DFT results

| Formula | Symmetry | System | Theory | Remark | Result |
|---|---|---|---|---|---|
| a-HfO2 with an OH site density of 6.7 sites/nm² | - | reaction [C4H9O3P]H* + HfCp(NMe2)3 → [C4H9O3P]Hf(C5H5)(NMe2)2* + HNMe2 (HfCp(NMe2)3 = (cyclopentadienyl)tris(dimethylamido)hafnium) at a full inhibitor layer of butylphosphonic acid (bound by BuPO3H2 + OH* → PC4H10O3* + H2O; 3.3 per nm²), less one molecule per cell,, 1.19 nm² cell, gas at 10 Pa | transition-state theory on optB88-vdW//r2SCAN+rVV10 | not checked against measurements; from a constrained structure, not a true saddle; one patch of a glass that a learned potential made; with estimated vibrations | log10(net TOF / s⁻¹) at 150 °C, without competing reactions 3.2; log10(net TOF / s⁻¹) at 250 °C, without competing reactions 2.5; log10(net TOF / s⁻¹) at 350 °C, without competing reactions 1.0 |
| gas-phase reaction GaCl3(NCMe) → GaCl3 + MeCN | - | NCMe: acetonitrile | a collision-limit estimate on r2SCAN-D4//PBE0-D3(BJ) | not checked against measurements | upper limit of log10 k∞ (k∞ in s⁻¹) at 200 °C 7.5; upper limit of log10 k∞ (k∞ in s⁻¹) at 300 °C 9.2; upper limit of log10 k∞ (k∞ in s⁻¹) at 400 °C 10.4 |
| Er-substituted AlN in the layered hexagonal phase, kept flat, with Er at 8.33% cation-site occupancy | - | stress-free, one quasi-random Al44Er4N48 cell | DFT-PBEsol | not checked against measurements | energy above the wurtzite phase 174.6 meV per formula unit |
| β-Si3N4 | P6_3/m, #176 | Sc substitutional on Si | DFT-HSE06 | a further charge may be stable; not checked against measurements | highest stable charge state 0.00 e |
| the reaction Mo((CH3)3CN)2(N(CH3)2)2* → Mo((CH3)3CN)2(CH3NCH2)(N(CH3)2)* + H* on Mo(110) precovered with 2.3 (CH3)3CN per nm² | - | 1.75 nm² cell | RPBE//rev-vdW-DF2 | the reactant is unbound in this method, so this means little | activation energy from the adsorbed reactant 0.55 eV |
| NiSi (nickel silicide) | Pnma, #62 | freestanding 0.67-nm-thick (010)-oriented thin film, 4 atomic layers, with 3.5 O atoms/nm² adsorbed in an ordered layer on the top face, 300 K, current along [100] | RPBE on rescaled r2SCAN geometries | not checked against measurements | width-normalized ballistic conductance at ΔEF = -0.2 eV 3.04 G₀/nm; width-normalized ballistic conductance at ΔEF = -0.1 eV 3.61 G₀/nm; width-normalized ballistic conductance at ΔEF = +0.1 eV 3.63 G₀/nm; width-normalized ballistic conductance at ΔEF = +0.2 eV 4.65 G₀/nm |
| a-In–Ga–Zn–O with cation ratio In:Ga:Zn = 1:1:2 | - | metal atom (of those within 4 Å) whose 1s level changes most at an O vacancy (charge +2) | r2SCAN ΔSCF | not checked against measurements; a learned potential made the glass; without the cell's charged background, about 0.2 eV higher per unit of positive charge; most sites include a lasting rearrangement of the glass | ΔEB(In 3d) relative to the In average in the defect-free film (mean of 6 sites where the atom is In) 0.13 eV; minimum In 3d core-level shift (CLS) across 6 In sites, referenced to the mean In binding energy in the defect-free film -0.47 eV; In 3d BE shift vs. the defect-free film's In mean (highest of 6 sites occupied by In) 0.45 eV |
| fully CH3-capped Si(111) (1:1 ratio of CH3 to top-layer Si) | - | etch step (*Si)3Si(CH3) + H2O(g) → (*Si)2Si(CH3)(OH) + *SiH (H2O breaking the Si-Si back bond), 1.15 nm² cell | r2SCAN+rVV10 | - | Si-O distance at the transition state (a bond that the reaction forms) 1.85 Å; Si-H distance at the transition state (a bond that the reaction forms) 1.81 Å; scissile O–H bond length in the transition structure 1.10 Å; scissile Si–Si bond length in the transition-state geometry 3.16 Å; lower bound on the magnitude of the TS imaginary frequency 444 cm-1 |
| amorphous InGaZnO4 cooled from the melt at 270 K/ps | - | Zn atom (bonded to 4 O at 1.93 to 2.04 Å), defect-free, quenched sample 1 | DFT-r2SCAN | such values missed their lab check; a learned potential made the glass | ⁶⁷Zn quadrupole coupling constant (C_Q) -23.0 MHz; quadrupolar asymmetry parameter ηQ 0.54 |
| bare Cu2O(111) surface | - | ordered monolayer of the phosphonic acid C12H11O3P (R-PO(OH)2 → RPO3H* + H*, R = biphenyl-4-yl, H* on a surface anion) | BEEF-vdW on rev-vdW-DF2 geometries | this kind of calculation missed its lab check; a non-stoichiometric surface may be more stable; at one density or more, not every molecule is bonded to the surface; at one density or more, protons moved, so the layer isn't quite the equation's product; at one density or more, includes a rearrangement of the surface | preferred areal density based on per-molecule energy (3.23 versus 4.84) 3.23 molecules/nm² |
| the reaction CH3C(CH2)NCH* → CH3C(CH)NCH* + H* on Si-terminated CoSi2(111) | - | - | optB88-vdW//rev-vdW-DF2 | not checked against measurements | reaction energy with each species adsorbed separately -0.11 eV |
| the reaction cyclo[CH(SiH)CHCHCHCH]* → cyclo[CH(Si)CHCHCHCH]* + H* on Si-terminated tetragonal MoSi2(112) | - | - | optB88-vdW//rev-vdW-DF2 | the same calculation in rev-vdW-DF2 missed its lab check; the surface itself rearranges; the barrier may be too low, as DFT didn't follow the whole path | activation energy from the adsorbed reactant 0.75 eV |
| reaction Ru(Me-amd)2(CO)2* → Ru(Me-amd)(CO)2* + Me-amd* on Ru(0001) | - | Me-amd: N,N'-dimethylacetamidinate | rev-vdW-DF2 | this method missed its lab check; DFT didn't follow the whole path | activation energy from the adsorbed reactant 0.17 eV; Ea,app (from the gas-phase reactant) -3.46 eV |
| 4H-SiC | P63mc | Ti on Si's site next to interstitial H, 4H polytype, charge -1, Cs symmetry | DFT-r2SCAN | - | H-Ti bond distance at the defect site 1.746 Å; total spin magnetic moment 0 Bohr magnetons |
| quartz (SiO2) | P3_221, #154 | C interstitial, charge 0 | DFT-r2SCAN | such values missed their lab check; the frozen core may make Si's shifts 10 to 20% too large | silicon 2p initial-state core-level shift (CLS) in binding energy with respect to the pristine crystal, for the one atom with the lower value among 2 inequivalent types 2.2 Å from the center of the defect -0.46 eV; Si 2p BE shift vs. defect-free bulk in the initial-state approximation (single atom 2.2 Å from the defect centre, higher-valued of 2 environments at this distance) -0.40 eV; initial-state Si 2p BE shift vs. pristine bulk (one atom, 3.2 Å from defect center) -0.03 eV; initial-state Si 2p BE shift vs. pristine bulk (one atom, 3.6 Å from defect center) -0.06 eV |
| reaction [B(HO2)(OH)3]⁻(aq) ⇌ [B(O2)(OH)3]²⁻(aq) + H⁺(aq) | - | ligand, in any protonation state: peroxide | ωB97M-V/SMD//B3LYP-D4 with 12 explicit outer waters | this method missed its lab check; the method's mean absolute error on like measurements is 1.6 log units | pKa value at 25 °C 10.7; ΔrG⦵(25 °C) 61.3 kJ mol⁻¹ |
| Cp adsorbed on Ir(111) precovered with 5.8 O per nm² | - | 1.03 nm² cell | RPBE//rev-vdW-DF2 | the same calculation in rev-vdW-DF2 missed its lab check on clean surfaces | formation energy relative to CH4(g) and H2(g) 6.13 eV; change in adsorption energy relative to the clean surface (positive = weaker binding) 0.52 eV |
| solid Sn(C6H10NS2)2(C4H9)2 (C6H10NS2 has SMILES S=C([S-])N1CCCCC1, C4H9 has SMILES [CH2-]CCC) | - | molecular crystal, space group C2/c, 2 formula units per primitive cell | rev-vdW-DF2 | this method missed its lab check on differences between like compounds; this functional's sublimation energies depend on the pseudopotentials | static sublimation energy without vibrational contributions 186.4 kJ mol⁻¹; estimated sublimation enthalpy ΔH_sub at 298 K (static ΔE_sub − 2RT) 181.5 kJ mol⁻¹; cohesive energy of the crystal relative to unrelaxed molecules 193.2 kJ mol⁻¹; molecular relaxation energy (gas-phase minimum minus isolated molecule at its crystal geometry) -6.8 kJ mol⁻¹ |
| wurtzite-structure AlN containing 8.33 at.% calcium and 8.33 at.% zirconium relative to total cations | - | stress-free, one quasi-random Al40Ca4Zr4N48 cell, single domain | DFT (LDA) | not checked against measurements | elastic constant C11 321 GPa; elastic constant C12 143 GPa; elastic constant C13 123 GPa; elastic constant C33 274 GPa; elastic constant C44 95 GPa |
| the gas-phase dissociative ionization e⁻ + Si3Cl8 → SiCl3SiCl2SiCl2⁺ (rearranged) + Cl + 2 e⁻ | - | parent molecule: octachlorotrisilane | r2SCAN-D4//ωB97X-D3(BJ) | not checked against measurements | thermochemical threshold Eth(0 K) 11.47 eV |
| bixbyite In2O3 | Ia-3, #206 | complex of the H interstitial and an O vacancy, charge +1 | DFT-r2SCAN | such values missed their lab check; the H fills the vacancy | initial-state O 1s BE shift vs. pristine bulk (one atom, 2.7 Å from defect center) 0.63 eV; initial-state O 1s core-level binding energy shift relative to pristine bulk for an atom 2.8 Å from the defect center (3rd highest value among 3 inequivalent site types at that distance) 0.42 eV; initial-state O 1s core-level binding-energy shift relative to the perfect crystal, averaged over 2 atoms 2.8 Å from the defect center (2nd highest value among 3 site types at that distance) 0.62 eV; initial-state O 1s ΔBE referenced to the defect-free host (1 atom, distance to defect center 2.8 Å, algebraic maximum over 3 nonequivalent sites at that distance) 0.71 eV; O 1s core-electron binding energy shift ΔCEBE referenced to defect-free bulk (initial-state model, mean of 3 atoms at a distance of 3.2 Å from the defect centre) 0.38 eV; initial-state O 1s BE shift vs. pristine bulk (one atom, 3.3 Å from defect center) 0.44 eV |
| interstitial O in amorphous In-Zn oxide (In:Zn = 1:2) | - | at a site where it rests at charge 0 as a peroxide ion, with O bonded to In at 2.23 Å, In at 2.32 Å, and O bonded to In at 2.19 Å, In at 2.29 Å, In at 2.41 Å, Fermi level at the conduction band minimum, against ½O2 | DFT-r2SCAN | a learned potential made the glass; not checked against measurements, and a related check on crystals missed; one site in one model | formation energy in charge state 0 0.66 eV; formation energy in charge state -2 -0.50 eV |
| surface-bound Al(N(CH3)2)2F on Al3Ta(110) with aluminum termination | - | - | rev-vdW-DF2 | - | zero-point energy change on adsorption (ΔZPE) 0.04 eV; adsorbate-induced work function change, one adsorbate per 1.4 nm² -0.73 eV; ω_max of the adsorbate (harmonic) 3030 cm-1 |
| a-In–Ga–Zn–O with cation ratio In:Ga:Zn = 4:2:3 | - | H atom (of a hydroxyl; nearest O at 1.010 and 1.50 Å; its O has In at 2.08 Å (which has 6 O), In at 2.18 Å (5 O), Zn at 2.27 Å (5 O)) at interstitial H (charge +1; as a hydroxyl; nearest metals Zn at 2.5 Å, Zn at 2.5 Å, In at 2.5 Å, Ga at 2.8 Å and Ga at 2.8 Å) | DFT-r2SCAN | such values missed their lab check, which had only other elements; a learned potential made the glass | ²H NMR quadrupolar coupling parameter C_Q 0.172 MHz; quadrupolar asymmetry parameter ηQ 0.12 |
| ordered In0.125Al0.875N | Cm, #8 | Co interstitial, an ordered alloy | DFT-HSE06 | - | dNN(Co–N) at q = +3 1.94 Å; dNN(Co–N) at q = +2 1.96 Å; dNN(Co–N) at q = +1 2.08 Å; dNN(Co–N) at q = 0 1.85 Å; dNN(Co–N) at q = -1 1.94 Å |
| gaseous W(CO)5(thf) | - | thf: tetrahydrofuran | ωB97M-V//PBE0-D3(BJ) | - | multiplicity of the most stable spin state 1 |
| Al | Fm-3m, #225 | Al vacancy at the (111) intrinsic stacking fault | r2SCAN (VASP) | - | ΔV_rel at a site remote from the fault plane -3.4 Å3 |
| initially bare cubic TaN(100), after replacing 10.4 N per nm² by O | - | 0.77 nm² cell | r2SCAN+rVV10 | a rebuilt layer, which a real surface needn't reach; from a provisional projection; the starting surface has a lower form | mean O-Ta ICOHP for added O bonded to 3 Ta -4.49 eV; average O–Ta ICOBI of added O atoms coordinated to 3 Ta 0.54 |
| β-Ga2O3 | C2/m | vacancy of Ga next to a vacancy of O, in its lowest form at each charge | DFT-HSE06 | the supercell may bias an open shell's anisotropy; not checked against measurements | biaxial strain coefficient of the formation energy, (001) plane, tensile strain positive, charge state q = 0 143 meV/%; strain derivative of the defect formation energy under uniaxial tension along [100], charge state 0 28 meV/% |
| fluorinated α-Al2O3(0001), θ(F) = 15.3 nm⁻² | - | ligand transfer F* + AlCl3 → Cl* + AlFCl2, which hands Cl to a top Al atom (originally bonded to 3 O and 3 F), 1.37 nm² cell | r2SCAN+rVV10 | a surface atom is also pulled from its site; the product has a lower form | length of the newly formed Cl-Al bond in the product 2.05 Å |
| reaction H2* → 2 H* on Si-terminated C54-TiSi2(111) precovered with 8.8 Si per nm² | - | 1.36 nm² cell | rev-vdW-DF2 | not checked against measurements | reaction energy with each species adsorbed separately -0.37 eV |
| SiH3(NiPr2) on (2×1) Si0.5Ge0.5(100) with the dimer dangling bonds saturated by hydrogen, one H per dimer atom | - | coverage 0.82 per nm², intact | r2SCAN+rVV10 | one random arrangement of the alloy | surface preparation energy (distortion to the adsorption geometry) 0.00 eV; deformation energy of the adsorbate 0.01 eV; interaction energy between the distorted adsorbate and distorted surface -0.46 eV; nonlocal correlation contribution to the adsorption energy (dispersion) -0.38 eV |